r²SCAN+rVV10 predicts that monoclinic Ag3Al5 intermetallic (Cm) has a net magnetization of 0.0 Bohr magnetons per atom. r2SCAN meta-GGA gives Sr3Al2O6 (R-3) a D_calc of 4.06 g/cm³, a formation energy with respect to competing phases of 29 meV/atom and a cohesive energy of the solid of 5.87 eV atom⁻¹. r2SCAN meta-GGA gives Zr7MoO16 (P1) a ΔHf of -3.5 eV atom⁻¹. r2SCAN meta-GGA gives orthorhombic praseodymium aluminum silicide (Pr2Al3Si) (Pmm2) a ΔHf of -0.6 eV atom⁻¹. r2SCAN meta-GGA predicts that the (001) surface of Ca8Mg8(NO4)(AsO4)7F8 (C2) (remark: may be polar) has a surface energy of 1.1 J m⁻². r²SCAN+rVV10 gives LiPrP (P4/nmm) a D_calc of 4.97 g/cm³, a formation energy with respect to competing phases of 7 meV/atom and a density of states at the Fermi level of 0.34 per eV per atom. r2SCAN meta-GGA predicts that the (211) face of cubic Sc3Pd4In intermetallic (Im-3m) has a surface energy of 1.3 J m⁻². r²SCAN+rVV10 predicts that hexagonal lanthanum silver tin sulfide (La3AgSnS7) (P63) has a ΔHf of -1.8 eV atom⁻¹. r2SCAN meta-GGA predicts that orthorhombic Mg6GaSn2 intermetallic (Immm) has a V/N of 25 Å3/atom. r2SCAN meta-GGA predicts that the (01-15) face of rhombohedral Y2Cu17 intermetallic (R-3m) has a surface energy of 1.6 J m⁻². r2SCAN meta-GGA gives Li3Sb (Fm-3m) a ΔHf of -0.7 eV atom⁻¹. r2SCAN meta-GGA gives monoclinic V6Cr3Mn intermetallic (P21/m) a shear modulus G of 72 GPa and a Young modulus of 184 GPa. r²SCAN+U gives brannerite-type ThTi2O6 a net magnetization of 0.0 Bohr magnetons per atom. r2SCAN meta-GGA gives La4B6O15 (C2/c) a D_calc of 5.33 g/cm³, a formation energy with respect to competing phases of 23 meV/atom and a cohesive energy of the solid of 7.00 eV atom⁻¹. r²SCAN+rVV10 predicts that tetragonal Fe5Ni7 intermetallic (P4/mmm) has a D_calc of 8.73 g/cm³, a formation energy with respect to competing phases of 2 meV/atom, a cohesive energy of the solid of 5.03 eV atom⁻¹ and a density of states at the Fermi level of 0.52 per eV per atom. DFT (PBEsol) gives cubic W15Mo16Fe intermetallic (F-43m) a largest local moment of 2.24 μ_B, a magnetization of 0.06 T, a magnitude of the spin polarisation P at the Fermi energy of 11 % and a lowest energy among non-FM spin configurations, referenced to FM of 8 meV per magnetic atom.